Relaxed structures from a DFT study of HI adsorbed on Ir(111) precovered with 2.9 PF3 per nm²

They can include metastable forms and reference structures, such as a clean host or a free molecule. Learned potentials proposed many of the starting structures, and made any amorphous part.

A slab (F9HIIr96P3), relaxed in rev-vdW-DF2 with the first 64 atoms held:
110
Lattice="10.9144 0 0 -5.4572 9.4522 0 0 0 27.5" pbc="T T F"
Ir 1.364 0.788 6
Ir 4.093 0.788 6
Ir 6.822 0.788 6
Ir 9.55 0.788 6
Ir 0 3.151 6
Ir 2.729 3.151 6
Ir 5.457 3.151 6
Ir 8.186 3.151 6
Ir -1.364 5.514 6
Ir 1.364 5.514 6
Ir 4.093 5.514 6
Ir 6.822 5.514 6
Ir -2.729 7.877 6
Ir 0 7.877 6
Ir 2.729 7.877 6
Ir 5.457 7.877 6
Ir 0 0 8.228
Ir 2.729 0 8.228
Ir 5.457 0 8.228
Ir 8.186 0 8.228
Ir -1.364 2.363 8.228
Ir 1.364 2.363 8.228
Ir 4.093 2.363 8.228
Ir 6.822 2.363 8.228
Ir -2.729 4.726 8.228
Ir 0 4.726 8.228
Ir 2.729 4.726 8.228
Ir 5.457 4.726 8.228
Ir -4.093 7.089 8.228
Ir -1.364 7.089 8.228
Ir 1.364 7.089 8.228
Ir 4.093 7.089 8.228
Ir 0 1.575 10.456
Ir 2.729 1.575 10.456
Ir 5.457 1.575 10.456
Ir 8.186 1.575 10.456
Ir -1.364 3.938 10.456
Ir 1.364 3.938 10.456
Ir 4.093 3.938 10.456
Ir 6.822 3.938 10.456
Ir -2.729 6.301 10.456
Ir 0 6.301 10.456
Ir 2.729 6.301 10.456
Ir 5.457 6.301 10.456
Ir -4.093 8.665 10.456
Ir -1.364 8.665 10.456
Ir 1.364 8.665 10.456
Ir 4.093 8.665 10.456
Ir 1.364 0.788 12.684
Ir 4.093 0.788 12.684
Ir 6.822 0.788 12.684
Ir 9.55 0.788 12.684
Ir 0 3.151 12.684
Ir 2.729 3.151 12.684
Ir 5.457 3.151 12.684
Ir 8.186 3.151 12.684
Ir -1.364 5.514 12.684
Ir 1.364 5.514 12.684
Ir 4.093 5.514 12.684
Ir 6.822 5.514 12.684
Ir -2.729 7.877 12.684
Ir 0 7.877 12.684
Ir 2.729 7.877 12.684
Ir 5.457 7.877 12.684
Ir 5.463 0 14.907
Ir -1.357 2.362 14.891
Ir 1.367 2.373 14.908
Ir 4.099 2.358 14.907
Ir 6.823 2.357 14.91
Ir -2.719 4.739 14.907
Ir 0.01 4.721 14.906
Ir 2.722 4.718 14.909
Ir 5.46 4.727 14.892
Ir -4.084 7.084 14.907
Ir -1.37 7.077 14.906
Ir 1.37 7.083 14.889
Ir 4.099 7.097 14.909
Ir -2.729 9.449 14.893
Ir 2.743 9.444 14.909
Ir 5.453 9.442 14.912
Ir 0.007 1.575 17.064
Ir 2.735 1.55 17.065
Ir 8.211 1.586 17.066
Ir -1.366 3.914 17.067
Ir 4.117 3.947 17.068
Ir 6.828 3.934 17.058
Ir 0.026 6.313 17.065
Ir 2.734 6.3 17.062
Ir 5.463 6.271 17.066
Ir 1.363 8.641 17.067
Ir -4.069 8.678 17.066
Ir -1.357 8.662 17.063
Ir 5.463 1.577 17.164
Ir 1.373 3.934 17.31
Ir -2.719 6.299 17.308
Ir 4.102 8.659 17.306
P 1.348 3.939 19.457
P -2.702 6.332 19.456
P 4.128 8.599 19.453
I 5.621 1.439 19.846
F 0.031 3.558 20.23
F 1.683 5.264 20.241
F -1.33 6.25 20.228
F 4.632 7.304 20.198
F -3.289 7.576 20.224
F 10.438 0.2 20.255
H 4.904 2.859 20.289
F 2.327 2.986 20.255
F 7.452 5.21 20.262
F 2.78 8.772 20.26

A slab (F9HIIr96P3), relaxed in rev-vdW-DF2 with the first 64 atoms held:
110
Lattice="10.9144 0 0 -5.4572 9.4522 0 0 0 27.5" pbc="T T F"
Ir 1.364 0.788 6
Ir 4.093 0.788 6
Ir 6.822 0.788 6
Ir 9.55 0.788 6
Ir 0 3.151 6
Ir 2.729 3.151 6
Ir 5.457 3.151 6
Ir 8.186 3.151 6
Ir -1.364 5.514 6
Ir 1.364 5.514 6
Ir 4.093 5.514 6
Ir 6.822 5.514 6
Ir -2.729 7.877 6
Ir 0 7.877 6
Ir 2.729 7.877 6
Ir 5.457 7.877 6
Ir 0 0 8.228
Ir 2.729 0 8.228
Ir 5.457 0 8.228
Ir 8.186 0 8.228
Ir -1.364 2.363 8.228
Ir 1.364 2.363 8.228
Ir 4.093 2.363 8.228
Ir 6.822 2.363 8.228
Ir -2.729 4.726 8.228
Ir 0 4.726 8.228
Ir 2.729 4.726 8.228
Ir 5.457 4.726 8.228
Ir -4.093 7.089 8.228
Ir -1.364 7.089 8.228
Ir 1.364 7.089 8.228
Ir 4.093 7.089 8.228
Ir 0 1.575 10.456
Ir 2.729 1.575 10.456
Ir 5.457 1.575 10.456
Ir 8.186 1.575 10.456
Ir -1.364 3.938 10.456
Ir 1.364 3.938 10.456
Ir 4.093 3.938 10.456
Ir 6.822 3.938 10.456
Ir -2.729 6.301 10.456
Ir 0 6.301 10.456
Ir 2.729 6.301 10.456
Ir 5.457 6.301 10.456
Ir -4.093 8.665 10.456
Ir -1.364 8.665 10.456
Ir 1.364 8.665 10.456
Ir 4.093 8.665 10.456
Ir 1.364 0.788 12.684
Ir 4.093 0.788 12.684
Ir 6.822 0.788 12.684
Ir 9.55 0.788 12.684
Ir 0 3.151 12.684
Ir 2.729 3.151 12.684
Ir 5.457 3.151 12.684
Ir 8.186 3.151 12.684
Ir -1.364 5.514 12.684
Ir 1.364 5.514 12.684
Ir 4.093 5.514 12.684
Ir 6.822 5.514 12.684
Ir -2.729 7.877 12.684
Ir 0 7.877 12.684
Ir 2.729 7.877 12.684
Ir 5.457 7.877 12.684
Ir 5.462 0.005 14.914
Ir -1.363 2.362 14.91
Ir 1.366 2.36 14.913
Ir 4.106 2.358 14.911
Ir 6.815 2.356 14.911
Ir -2.725 4.734 14.912
Ir 0.005 4.726 14.883
Ir 2.736 4.735 14.909
Ir 5.464 4.722 14.884
Ir -4.082 7.079 14.91
Ir -1.366 7.083 14.913
Ir 1.374 7.084 14.915
Ir 4.089 7.079 14.91
Ir -2.718 9.447 14.882
Ir 2.731 9.448 14.882
Ir -5.454 9.45 14.912
Ir 2.741 1.562 17.067
Ir 8.206 1.562 17.065
Ir -1.343 3.929 17.07
Ir 1.364 3.936 17.063
Ir 4.111 3.935 17.066
Ir 6.821 3.936 17.069
Ir 0.019 6.284 17.067
Ir 5.476 6.287 17.066
Ir -4.075 8.662 17.06
Ir -1.367 8.664 17.068
Ir 1.385 8.662 17.067
Ir 4.093 8.663 17.066
Ir 0.022 1.563 17.169
Ir 5.472 1.567 17.311
Ir -2.713 6.292 17.311
Ir 2.745 6.293 17.311
P 5.464 1.573 19.457
P -2.704 6.295 19.457
P 2.751 6.298 19.459
I -0.158 1.611 19.845
F 4.72 0.421 20.238
F 6.826 1.511 20.248
F 4.829 2.788 20.234
F 2.12 5.086 20.243
F 7.544 5.103 20.242
F -1.332 6.313 20.233
F 4.123 6.358 20.233
F -3.399 7.474 20.243
F 2.021 7.457 20.238
H 1.253 0.877 20.304

A slab (F9HIIr96P3), relaxed in rev-vdW-DF2 with the first 64 atoms held:
110
Lattice="10.9144 0 0 -5.4572 9.4522 0 0 0 27.5" pbc="T T F"
Ir 1.364 0.788 6
Ir 4.093 0.788 6
Ir 6.822 0.788 6
Ir 9.55 0.788 6
Ir 0 3.151 6
Ir 2.729 3.151 6
Ir 5.457 3.151 6
Ir 8.186 3.151 6
Ir -1.364 5.514 6
Ir 1.364 5.514 6
Ir 4.093 5.514 6
Ir 6.822 5.514 6
Ir -2.729 7.877 6
Ir 0 7.877 6
Ir 2.729 7.877 6
Ir 5.457 7.877 6
Ir 0 0 8.228
Ir 2.729 0 8.228
Ir 5.457 0 8.228
Ir 8.186 0 8.228
Ir -1.364 2.363 8.228
Ir 1.364 2.363 8.228
Ir 4.093 2.363 8.228
Ir 6.822 2.363 8.228
Ir -2.729 4.726 8.228
Ir 0 4.726 8.228
Ir 2.729 4.726 8.228
Ir 5.457 4.726 8.228
Ir -4.093 7.089 8.228
Ir -1.364 7.089 8.228
Ir 1.364 7.089 8.228
Ir 4.093 7.089 8.228
Ir 0 1.575 10.456
Ir 2.729 1.575 10.456
Ir 5.457 1.575 10.456
Ir 8.186 1.575 10.456
Ir -1.364 3.938 10.456
Ir 1.364 3.938 10.456
Ir 4.093 3.938 10.456
Ir 6.822 3.938 10.456
Ir -2.729 6.301 10.456
Ir 0 6.301 10.456
Ir 2.729 6.301 10.456
Ir 5.457 6.301 10.456
Ir -4.093 8.665 10.456
Ir -1.364 8.665 10.456
Ir 1.364 8.665 10.456
Ir 4.093 8.665 10.456
Ir 1.364 0.788 12.684
Ir 4.093 0.788 12.684
Ir 6.822 0.788 12.684
Ir 9.55 0.788 12.684
Ir 0 3.151 12.684
Ir 2.729 3.151 12.684
Ir 5.457 3.151 12.684
Ir 8.186 3.151 12.684
Ir -1.364 5.514 12.684
Ir 1.364 5.514 12.684
Ir 4.093 5.514 12.684
Ir 6.822 5.514 12.684
Ir -2.729 7.877 12.684
Ir 0 7.877 12.684
Ir 2.729 7.877 12.684
Ir 5.457 7.877 12.684
Ir 2.731 0.01 14.907
Ir -1.356 2.375 14.907
Ir 1.374 2.357 14.906
Ir 4.085 2.355 14.909
Ir 6.824 2.364 14.893
Ir -2.719 4.721 14.907
Ir -0.005 4.714 14.905
Ir 2.734 4.721 14.89
Ir 5.464 4.734 14.91
Ir -1.364 7.086 14.892
Ir 1.37 7.092 14.912
Ir 4.108 7.081 14.908
Ir 6.817 7.079 14.911
Ir 2.729 9.447 14.91
Ir -5.45 9.45 14.89
Ir 0.003 9.451 14.903
Ir -0.002 1.55 17.066
Ir 5.479 1.584 17.068
Ir 8.191 1.569 17.058
Ir 4.099 3.935 17.063
Ir 6.828 3.907 17.066
Ir 1.391 3.95 17.065
Ir -2.703 6.314 17.065
Ir 0.007 6.297 17.061
Ir 2.729 6.278 17.064
Ir -1.359 8.638 17.066
Ir -4.087 8.664 17.062
Ir 4.114 8.675 17.068
Ir 1.377 8.657 17.166
Ir 2.736 1.57 17.31
Ir -1.355 3.934 17.308
Ir 5.467 6.295 17.305
P 2.703 1.563 19.457
P -1.32 3.959 19.456
P 5.516 6.247 19.45
I 1.2 8.746 19.852
F 1.357 1.271 20.221
F 0.061 3.987 20.215
F 5.922 4.925 20.203
F -1.998 5.15 20.234
F 6.452 7.24 20.238
F 3.603 0.533 20.252
F 8.935 2.777 20.262
F 3.127 2.853 20.252
F 4.192 6.535 20.272
H 2.745 8.383 20.3

A slab (F9Ir96P3), relaxed in rev-vdW-DF2 with the first 64 atoms held:
108
Lattice="10.9144 0 0 -5.4572 9.4522 0 0 0 27.5" pbc="T T F"
Ir 1.364 0.788 6
Ir 4.093 0.788 6
Ir 6.822 0.788 6
Ir 9.55 0.788 6
Ir 0 3.151 6
Ir 2.729 3.151 6
Ir 5.457 3.151 6
Ir 8.186 3.151 6
Ir -1.364 5.514 6
Ir 1.364 5.514 6
Ir 4.093 5.514 6
Ir 6.822 5.514 6
Ir -2.729 7.877 6
Ir 0 7.877 6
Ir 2.729 7.877 6
Ir 5.457 7.877 6
Ir 0 0 8.228
Ir 2.729 0 8.228
Ir 5.457 0 8.228
Ir 8.186 0 8.228
Ir -1.364 2.363 8.228
Ir 1.364 2.363 8.228
Ir 4.093 2.363 8.228
Ir 6.822 2.363 8.228
Ir -2.729 4.726 8.228
Ir 0 4.726 8.228
Ir 2.729 4.726 8.228
Ir 5.457 4.726 8.228
Ir -4.093 7.089 8.228
Ir -1.364 7.089 8.228
Ir 1.364 7.089 8.228
Ir 4.093 7.089 8.228
Ir 0 1.575 10.456
Ir 2.729 1.575 10.456
Ir 5.457 1.575 10.456
Ir 8.186 1.575 10.456
Ir -1.364 3.938 10.456
Ir 1.364 3.938 10.456
Ir 4.093 3.938 10.456
Ir 6.822 3.938 10.456
Ir -2.729 6.301 10.456
Ir 0 6.301 10.456
Ir 2.729 6.301 10.456
Ir 5.457 6.301 10.456
Ir -4.093 8.665 10.456
Ir -1.364 8.665 10.456
Ir 1.364 8.665 10.456
Ir 4.093 8.665 10.456
Ir 1.364 0.788 12.684
Ir 4.093 0.788 12.684
Ir 6.822 0.788 12.684
Ir 9.55 0.788 12.684
Ir 0 3.151 12.684
Ir 2.729 3.151 12.684
Ir 5.457 3.151 12.684
Ir 8.186 3.151 12.684
Ir -1.364 5.514 12.684
Ir 1.364 5.514 12.684
Ir 4.093 5.514 12.684
Ir 6.822 5.514 12.684
Ir -2.729 7.877 12.684
Ir 0 7.877 12.684
Ir 2.729 7.877 12.684
Ir 5.457 7.877 12.684
Ir 5.462 0.004 14.916
Ir 1.378 2.367 14.896
Ir 4.108 2.359 14.913
Ir 6.814 2.357 14.912
Ir 9.545 2.366 14.899
Ir -2.726 4.735 14.914
Ir 0.005 4.731 14.887
Ir 2.737 4.737 14.913
Ir 5.464 4.723 14.887
Ir -4.083 7.077 14.912
Ir -1.366 7.083 14.916
Ir 1.374 7.084 14.916
Ir 4.087 7.077 14.915
Ir -2.715 9.445 14.887
Ir 2.726 9.445 14.887
Ir 5.46 9.439 14.896
Ir 0.016 1.566 17.074
Ir 2.718 1.566 17.073
Ir 8.226 1.567 17.069
Ir -1.338 3.91 17.074
Ir 1.358 3.917 17.069
Ir 4.11 3.934 17.069
Ir 6.824 3.934 17.071
Ir 0.018 6.284 17.069
Ir 5.476 6.288 17.069
Ir -4.091 8.68 17.068
Ir -1.368 8.664 17.068
Ir 1.385 8.663 17.068
Ir 4.107 8.68 17.074
Ir 5.47 1.567 17.305
Ir -2.713 6.292 17.306
Ir 2.745 6.295 17.305
P 5.47 1.562 19.459
P -2.709 6.293 19.46
P 2.749 6.296 19.459
F 4.797 0.364 20.223
F 6.839 1.573 20.227
F 4.773 2.74 20.231
F 2.093 5.095 20.228
F 7.522 5.103 20.227
F -1.337 6.294 20.225
F 4.122 6.325 20.223
F -3.394 7.476 20.23
F 2.041 7.468 20.23
